| Compound | System | Functional | Remark | Solution energy (taking up bixbyite In2O3 and giving off rutile SnO2) [eV per In] |
|---|---|---|---|---|
| unsupported (110) slab of rutile SnO2 (space group P42/mnm) containing 6 cation layers | bare 2×1 supercell of 43 Å² with 2 In substituting for Sn and 1 O vacancy, dopants in cation layer 2 from the surface | one-shot HSE06 on r2SCAN+rVV10 orbitals and geometries | not checked against measurements | 1.021 |